Computed values

Compound, Space group, System, Method, Remark, Result
gaseous Ga(NMe2)2, -, name: bis(dimethylamido)gallium, CCSD(T)//ωB97X-D3(BJ), not checked against measurements, vertical ionization energy 7.05 eV; adiabatic ionization energy 6.19 eV; vertical electron affinity 1.14 eV; adiabatic electron affinity 1.65 eV; anion vertical detachment energy 2.01 eV
2H-MoS2 (space group P63/mmc) with As replacing 2.08% of the S atoms (7.7×10²⁰ cm⁻³), -, "layered bulk crystal, periodic neutral dopants, pristine r2SCAN+rVV10 cell, no SOC", LAK on r2SCAN+rVV10 geometries, not checked against measurements, Fermi level below the valence band edge (undoped host with as many holes in rigid bands) 0.386 eV; density of states at the Fermi level (undoped host with as many holes in rigid bands) 3.3e+21 per eV per cm³
titanium silicon carbide (Ti3SiC2), P63/mmc, "Al diffusing by the vacancy mechanism, Si-site substitutional–vacancy pair, vacancy also on the Si site", RPBE on r2SCAN geometries, the same calculation in r2SCAN missed its lab check; diffusion in real samples may be far faster, activation energy of diffusion with equilibrium vacancies (against bulk Si) 2.97 eV
Si0.25Ge0.75(001)-2×1:H, -, "reaction H* + H* → H2(g) (recombinative desorption) at neighbouring atoms of two dimers in one row (Si-H and Si-H), lateral cell area of 2.51 nm²", HSE06-D3(BJ)//r2SCAN+rVV10, not checked against measurements; one random arrangement of the alloy, "reaction energy (to the separated products) 2.35 eV; reaction energy (to the adsorbed products, before desorption) 2.28 eV; desorption energy of the gaseous product 0.08 eV"
180° ferroelectric domain wall lying in the (21-30) plane of wurtzite AlN, -, "stepped IDB* (a kink each 2½ cells), propagating through movement of those kinks, under -4% c-plane biaxial strain", HSE06 on r2SCAN+rVV10 geometries, not checked against measurements, wall energy 336.8 mJ/m²; barrier for the whole wall to move one step 301.4 mJ/m²
titanium trialuminide (TiAl3), I4/mmm, point defect Hf_{Ti}, RPBE on r2SCAN geometries, not checked against measurements, solution energy (against bulk Hf and bulk Ti) 0.14 eV
amorphous Si3N4 surface with 4.3 NH2 nm⁻² and 4.3 NH nm⁻², -, "tetrakis(dimethylamido)hafnium adsorbed on a full inhibitor layer of trichloro(propyl)silane (bound by Si(nPr)Cl3 + H* → SiC3H7Cl2* + HCl; 2.6 per nm²), 1.16 nm² supercell, gas pressure 10 Pa", transition-state theory on HSE06-D3(BJ)//r2SCAN+rVV10, not checked against measurements; one patch of a glass that a learned potential made; the slab has a lower form; with estimated vibrations, "log10 of the equilibrium fractional coverage by the intact molecule, ignoring reactions (250 °C) -8.1"
gas-phase reaction SiMe2(OMe)2 + H2O → SiMe2(OH)(OMe) + MeOH, -, -, PBE0-D3(BJ), -, magnitude of the transition state's imaginary frequency 521 cm-1; O-H distance in the transition state (breaking bond) 1.355 Å; Si-O distance in the transition state (breaking bond) 1.877 Å; O-H distance in the transition state (forming bond) 1.080 Å; Si-O distance in the transition state (forming bond) 1.930 Å
α-quartz silica, P3221, "point defect Pt_{i}, charge +2, atom: Si with 4 O at 1.57 to 1.70 Å, 2.7 Å from the defect", r2SCAN ΔSCF, such values missed their lab check; the frozen core may make Si's shifts 10 to 20% too large, core-level Si 2p binding-energy shift (relative to the perfect crystal) 2.68 eV; initial-state part of the Si 2p shift (relative to the perfect crystal) 2.84 eV; final-state (screening) part of the Si 2p shift (relative to the perfect crystal) -0.16 eV
Ge(001)-(2×1):H surface, -, "band of the antisymmetric Ge-H stretch of GeH2 bonded to two Ge (2 modes per cell) at the reacting site before the step H* + H* → H2(g) (with both atoms from the first of two neighbouring top atoms that aren't dimerised (GeH-H and GeH-H); each site atom also has an outer H), A_cell = 2.6 nm²", DFT (PBEsol), -, harmonic wavenumber (intensity-weighted mean) 2032 cm-1
HfSiO4 glass, -, "one H2O molecule, single-cell bottleneck in a ring containing 7 silicon and 7 oxygen atoms, center-to-nearest-atom distance 2.25 Å in the pristine glass, closest approach 2.01 Å between H and O", transition-state theory on r2SCAN+rVV10, "not checked against measurements; a learned potential made the glass; for the intact gas, which may also react with the glass; one of the path's saddles is unconfirmed, so the barrier may be too low; a lower path may be missing; uncertain by an order of magnitude or more; a real film may be far more permeable", "log10 of the permeability in mol/(m s Pa) (that cell's, dilute gas, 200 °C) -16.1; log10 of the permeability in mol/(m s Pa) (that cell's, dilute gas, 400 °C) -15.9; log10 of the permeability in mol/(m s Pa) (that cell's, dilute gas, 900 °C) -15.5"
nickel (Ni), Fm-3m, "N interstitial migration, FM, p(N2) = 1 bar, dilute-solution approximation, compound formation neglected", RPBE + harmonic transition-state theory, this method missed its lab check on diffusivities, log10 of the permeability in atoms/(m s) (100 °C) -13.9; log10 of the permeability in atoms/(m s) (400 °C) 0.4; log10 of the permeability in atoms/(m s) (800 °C) 7.1